Calculated properties

Compound & System & Theory & Remark & Result \\
\hline
TiPt8 on AlN(0001) & - & r²SCAN with HSE06 band edges & this method failed its lab check & Schottky barrier height for electrons 3.12 eV; Schottky barrier height for holes 2.49 eV \\
trigonal GeO2 (10-11)/cubic ZnTe (110) interface & - & r²SCAN+rVV10 with HSE06 band edges & - & valence band offset (GeO2 relative to ZnTe) -3.36 eV; conduction band offset (GeO2 relative to ZnTe) 0.04 eV \\
YNi/GaAs (001) contact & - & r²SCAN with HSE06 band edges & this method failed its lab check & Schottky barrier height for electrons 0.42 eV; Schottky barrier height for holes 0.81 eV \\
Fd-3m MgAl2O4(110) on Im-3m Ta(110) & - & r²SCAN+rVV10 & this method missed its lab check & electronic contribution to the film's out-of-plane dielectric constant 2.94 \\
TiAl (101) in contact with ZnO (10−10) & - & r²SCAN+rVV10 & this method failed its lab check & work of interfacial separation per unit area 2.61 J/m2; work of adhesion (capped at twice the metal surface energy) 2.61 J/m2; contact angle θ 74 degrees \\
Fm-3m K2O(111) on I4/mmm BaO2(001) & - & r²SCAN+rVV10 & - & interface separation energy 0.35 J/m2; minimum interfacial distance 2.57 Å; potential step due to the interface dipole -0.16 eV \\
tetragonal SnF4 (001) covered by trigonal SiTe2 (01-11) & - & r²SCAN+rVV10 & - & minimum interfacial distance 2.92 Å; potential step due to the interface dipole -2.32 eV \\
C substituting for Ge or Si at the Si0.5Ge0.5/Si(111) heterointerface & incorporated dose: 1.95x10^14 at/cm2 & r2SCAN & the alloy is an ordered stand-in & ΔE vs. main interface site (Si site, Si interior) 0.08 eV; energy at the substitutional site in the sixth Si atomic layer relative to the main interface site 0.08 eV; E(Si site, 3rd atomic layer of Si) − E(main interface site) 0.05 eV; energy at the substitutional site in the second Si atomic layer relative to the main interface site 0.01 eV; E(Si site, 1st atomic layer of Si) − E(main interface site) 0.12 eV; energy with respect to the main interfacial site when replacing germanium in the first atomic layer of Si0.5Ge0.5 0.02 eV \\
ScNi/GaN (0001) contact & - & r²SCAN with HSE06 band edges & this method failed its lab check & Schottky barrier height for electrons 0.69 eV; Schottky barrier height for holes 2.46 eV \\
cubic GaN (110) covered by orthorhombic ZrSi (001) & - & r²SCAN+rVV10 & this method failed a lab check: work of separation & interface separation energy 2.18 J/m2 \\
monoclinic La2Si2O7 (100) with a tetragonal NbP (103) overlayer & - & r²SCAN+rVV10 with HSE06 band edges & this method failed a lab check: a barrier's change between two metals on one substrate & Schottky barrier height for electrons 4.74 eV; Schottky barrier height for holes 2.21 eV \\
AlSb–Hg0.3125Zn0.6875Se0.125Te0.875 heterointerface, (110) orientation, at the in-plane lattice constant of InAs & - & HSE06 with spin–orbit coupling & this method failed a lab check: barrier for electrons & conduction band offset (Hg0.3125Zn0.6875Se0.125Te0.875 relative to AlSb) -0.559 eV \\
trigonal SrMg2Bi2 (0001) covered by orthorhombic BaCu2S2 (001) & - & r²SCAN+rVV10 & - & interface separation energy 1.21 J/m2; minimum interfacial distance 2.46 Å; potential step due to the interface dipole 1.35 eV \\
trigonal BaMg2Sb2 (0001) with a monoclinic MoO2 (010) overlayer & - & r²SCAN+rVV10 with HSE06 band edges & this method failed a lab check: a barrier's change between two metals on one substrate & Schottky barrier height for electrons 1.23 eV; Schottky barrier height for holes -0.06 eV \\
RhBi/F-terminated diamond (110) contact & - & r²SCAN with HSE06 band edges & this method failed its lab check & Schottky barrier height for electrons 0.86 eV; Schottky barrier height for holes 4.43 eV \\
hexagonal SrCuAs (10-10) covered by tetragonal Cu2ZnSiTe4 (001) & - & r²SCAN+rVV10 & - & interface separation energy 0.92 J/m2; minimum interfacial distance 2.39 Å; potential step due to the interface dipole 0.45 eV \\
Pm-3m FeNi3(111) on P63/mmc BaAgSb(0001) & - & r²SCAN+rVV10 & - & minimum interfacial distance 3.21 Å; potential step due to the interface dipole 3.68 eV \\
CaSnO3–K0.5Ag0.5TaO3 heterointerface, (001) orientation, at the in-plane lattice constant of CaSnO3 & - & a dielectric-dependent hybrid with spin–orbit coupling & - & valence band offset (CaSnO3 relative to K0.5Ag0.5TaO3) -0.877 eV; computed band gap of CaSnO3 4.986 eV; computed band gap of K0.5Ag0.5TaO3 3.593 eV \\
Cd (0001) in contact with tetragonal zirconia-type ZrO2 (001) & - & r²SCAN+rVV10 with HSE06 band edges & - & Schottky barrier height for electrons 0.74 eV \\
a-Ta0.6Nb0.4O2.5/Si3Ge gate stack & - & r²SCAN with hybrid band edges & a learned potential made the glass; this method failed its lab check & conduction band offset (Ta0.6Nb0.4O2.5 relative to Si3Ge) 0.557 eV; valence band offset (Si3Ge relative to Ta0.6Nb0.4O2.5) 3.958 eV \\
cubic BeTe (110)/tetragonal CuInSe2 (110) interface & - & HSE06 & - & valence band offset (BeTe relative to CuInSe2) 0.10 eV \\
OsW/a-ZrO2 interface & - & r2SCAN & a learned potential made the glass & vacuum work function of the electrode cleaved from the insulator 4.560 eV; unrelaxed interfacial separation energy per unit area 2.840 J/m2 \\
Fm-3m InTe(100) on I41/a BaMoO4(001) & - & r²SCAN+rVV10 with HSE06 band edges & this method failed a lab check: a barrier's change between two metals on one substrate & Schottky barrier height for electrons 1.59 eV; Schottky barrier height for holes 3.93 eV \\
ZrNCl on MoSi2N4 & - & r²SCAN+rVV10 & - & E_b 16.61 meV/Å²; separation between the two sheets 3.27 Å; interface dipole barrier 0.009 eV \\
MgAg on Ge(110) & - & r2SCAN & - & interfacial energy 0.55 J/m2 \\
Nb3Pb on 4H-SiC(000-1) & - & r2SCAN & - & interfacial energy 1.43 J/m2 \\
tetragonal MgSiAs2 (110)/tetragonal MgGeAs2 (110) interface & - & r²SCAN+rVV10 with dielectric-dependent hybrid r²SCAN band edges & not checked against measurements & valence band offset (MgSiAs2 relative to MgGeAs2) -0.24 eV; conduction band offset (MgSiAs2 relative to MgGeAs2) 0.05 eV \\
I4/mmm In(110) on C2/c BiO2(11-1) & - & r²SCAN+rVV10 with HSE06 band edges & this method failed a lab check: a barrier's change between two metals on one substrate & Schottky barrier height for electrons -0.06 eV; Schottky barrier height for holes 2.37 eV \\
MoB/N-terminated diamond (001) contact & - & r²SCAN with HSE06 band edges & this method failed its lab check & Schottky barrier height for electrons 3.04 eV; Schottky barrier height for holes 2.26 eV \\
monolayer SnS supported on Ta (111) & - & r²SCAN+rVV10 & the sheet didn't stay whole & unrelaxed separation energy per unit area 5.349 J/m2; sheet-to-surface distance 1.524 Å; contact work function 3.917 eV; VL shift on addition of the two-dimensional layer 0.558 eV \\
crystalline Be/a-ZrO2 interface & - & r²SCAN with HSE06 band edges & a learned potential made the glass; doubtful & Schottky barrier height for holes 3.646 eV \\
largely disordered NiSc/a-ZrO2 interface & - & r2SCAN & a learned potential made the glass & vacuum work function of the electrode cleaved from the insulator 3.129 eV; unrelaxed interfacial separation energy per unit area 4.479 J/m2 \\